{"formula": "Ta2Ca3O8", "sg": "No. 88", "case": "gap: HSE06", "xc": "the Bethe-Salpeter equation (on r²SCAN's bands)", "lowest singlet exciton binding energy from the Bethe–Salpeter equation [eV]": 1.283, "first bright exciton energy above S1 [meV]": 239, "E(first non-dark singlet) − E(S1) [meV]": 14, "total oscillator strength per unit volume of the lowest-energy bright exciton [per nm³]": 0.14, "oscillator strength of the first bright exciton along its strongest polarization direction [per nm³]": 0.2, "E(S1) − E(T1) [meV]": 293.8}
{"formula": "tetragonal strontium nickel tungstate(001) slab", "xc": "r²SCAN+U", "surface formation energy [J/m^2]": 1.34}
{"formula": "Sr4LiB3N6", "sg": "No. 229", "xc": "DFT-r2SCAN", "formation energy from the elements [eV atom⁻¹]": -1.29}
{"formula": "MgAg2SiTe4", "sg": "No. 82", "xc": "DFT-r2SCAN", "formation energy from the elements [eV atom⁻¹]": -0.34}